Simulation summary

crystal, space group, case, method, remark, result, observed
titanium cobalt palladium germanide (Ti3CoPd2Ge3), Amm2, under biaxial strain of -0.5% in the (001) plane, r²SCAN+rVV10, -, density of states within about 0.2 eV of the Fermi level 0.758 states/eV per atom, -
ordered Ta1.5Nb1.5Pt, Pmm2, -, LDA, -, density of states within about 0.2 eV of the Fermi level 1.173 states/eV per atom, -
Cu2RhCo4Ni intermetallic, P4/mmm, at the lattice parameters of Ir2RhCo4Ni, vdW-DF-C09, -, density of states within about 0.2 eV of the Fermi level 1.534 states/eV per atom; spin polarisation near the Fermi level -74.05 %; largest spin moment on one atom 1.665 μB, -
MoSnS2Se2, C2/m, -, r2SCAN, -, density of states within about 0.2 eV of the Fermi level 0.417 states/eV per atom, -
V6AlSn intermetallic, Pm-3, -, PBEsol, -, density of states within about 0.2 eV of the Fermi level 1.647 states/eV per atom; spin polarisation near the Fermi level -8.90 %; shear modulus (Hill average) 23.60 GPa; Young's modulus (Hill average) 67.72 GPa; elastic constant C11 232.8 GPa; elastic constant C12 142.9 GPa, -
Hf2NbSe3Te3, P3m1, under biaxial strain of -1% in the (0001) plane, LAK, -, density of states within about 0.2 eV of the Fermi level 0.404 states/eV per atom, -
NiCu6Zn, P4/mmm, -1.5% biaxial strain in the (001) plane, optPBE-vdW, -, "density of states within about 0.2 eV of the Fermi level 0.378 states/eV per atom; energy relative to the unstrained cell 2.522 meV/atom; mean in-plane stress, positive in tension -2.248 GPa", -
uranium antimonide (USb), Fm-3m, -, HISS, -, density of states within about 0.2 eV of the Fermi level 0.071 states/eV per atom; spin polarisation near the Fermi level 78.26 %; largest spin moment on one atom 2.841 μB, ordered moment = 2.73 μB (for U)
Nb2Ag intermetallic, Cmmm, -, PBEsol, -, density of states within about 0.2 eV of the Fermi level 0.911 states/eV per atom; shear modulus (Hill average) 52.14 GPa; Young's modulus (Hill average) 141.8 GPa; Poisson's ratio (Hill average) 0.360; longitudinal speed of sound in a polycrystal 5.020 km/s; transverse speed of sound in a polycrystal 2.349 km/s, -
Ta4Pt3, P6/mmm, -, v2-sregTM, -, density of states within about 0.2 eV of the Fermi level 0.592 states/eV per atom, -
Nb2SiC, P6_3/mmc, -, WC, -, density of states within about 0.2 eV of the Fermi level 0.356 states/eV per atom, -
yttrium iridium boride (Y2Ir6B), Fm-3m, -, r²SCAN+SOC, -, density of states within about 0.2 eV of the Fermi level 0.481 states/eV per atom, -
titanium tantalum carbide (Ti4TaC5), I4/m, at 5 GPa, PBEsol, -, density of states within about 0.2 eV of the Fermi level 0.222 states/eV per atom, -
manganese sulfide (MnS), Fm-3m, -, r2SCAN, not the ground state, density of states within about 0.2 eV of the Fermi level 0.135 states/eV per atom; spin polarisation near the Fermi level 54.99 %; shear modulus (Hill average) 44.41 GPa; Young's modulus (Hill average) 111.9 GPa; elastic constant C11 133.6 GPa; elastic constant C12 49.69 GPa, "C11 = 143 GPa (NaCl structure), C12 = 74 GPa (NaCl structure)"
RuZn7 intermetallic, Fm-3m, -, LDA, -, density of states within about 0.2 eV of the Fermi level 0.478 states/eV per atom, -
Gd2BiO2, I4/mmm, -, TM, -, density of states within about 0.2 eV of the Fermi level 0.133 states/eV per atom; spin polarisation near the Fermi level -6.59 %; largest spin moment on one atom 6.745 μB, -